Computed values

Within PET-OMAD-S (machine-learned potential), gallium on the aluminum site (Ga_{Al}) in Sn₂AlCuO₆ [#146] (1 of 4 replaced) is found to have a substitution energy of 2.76 eV. Within PBE, aluminum on the indium site (Al_{In}) (next to 3 P and 1 Sb) in In₄P₂AsSb [#160] (1 of 16 replaced) is found to have a substitution energy of -0.24 eV. P substituting for As (site 1 of 2) in Cu8SbAs3 [Amm2] (1 in 6) was studied in SevenNet-l3i5 (machine-learned potential), where its substitution energy equals 0.00 eV. Gallium on the zinc site (Ga_{Zn}) in ZnMgO₂ [#166] (1 of 8 replaced) was studied in r2SCAN, where its substitution energy equals 1.44 eV. Within PBE+D3(BJ), In substituting for Mg (next to 3 Bi and 3 Sb) in Mg3SbBi [P3m1] (under -0.8% of biaxial strain in the (0001) plane, 1 in 18) (remark: doubtful: it includes the strain energy of another functional's geometry) is found to have a substitution energy of 0.92 eV. Gold on the rhodium site (Au_{Rh}) in C16 RhZr₂ (1 of 8 replaced) was studied in LDA (remark: doubtful: it includes the strain energy of another functional's geometry), where its substitution energy equals 0.28 eV. Bismuth on the tantalum site (Bi_{Ta}) (6-fold site) in Ta₃CN₂ [#8] (1 of 18 replaced) was studied in LDA (remark: doubtful: it includes the strain energy of another functional's geometry), where its substitution energy equals 8.79 eV. Within rSCAN, oxygen on the nitrogen site (O_{N}) (next to 3 Hf and 3 Zr) in TiZrHfN₃ [#156] (1 of 12 replaced) (remark: doubtful: it includes the strain energy of another functional's geometry) is found to have a substitution energy of -1.20 eV. Nitrogen on the carbon site (N_{C}) (next to 3 Nb and 1 Si) in NbSiC₂ [#160] (1 of 14 replaced) was studied in PBE, where its substitution energy equals -1.72 eV. Within PBEsol, bismuth on the tin site (Bi_{Sn}) in Si₂GeSn [#160] (1 of 7 replaced) is found to have a substitution energy of 1.00 eV. Indium on the germanium site (In_{Ge}) in Co₄GeSi₃ [#146] (1 of 4 replaced) was studied in PET-OMat-S (machine-learned potential), where its substitution energy equals 1.45 eV. Within SevenNet-0 (machine-learned potential), Hg substituting for Na in NaIO2F2 [Cmcm] (1 in 4) is found to have a substitution energy of 3.36 eV. Sb substituting for Ge in GeSi5 [P-3m1] (1 in 6) was studied in PBEsol (remark: doubtful: it includes the strain energy of another functional's geometry), where its substitution energy equals 1.02 eV. Nickel on the cobalt site (Ni_{Co}) in CuCoSi₂ [#26] (1 of 8 replaced) was studied in SevenNet-0 (machine-learned potential) (remark: doubtful: it relaxed to a cell whose proportions differ from the given one's by over 8%), where its substitution energy equals 0.23 eV. Within PBE, aluminum on the silicon site (Al_{Si}) in tetragonal tungsten silicide [#139] (1 of 18 replaced) is found to have a substitution energy of 0.08 eV. Cl substituting for C (site 5 of 5) in Al4HfZrC5 [Cm] (1 in 15) was studied in LDA (remark: doubtful: it includes the strain energy of another functional's geometry), where its substitution energy equals -1.13 eV.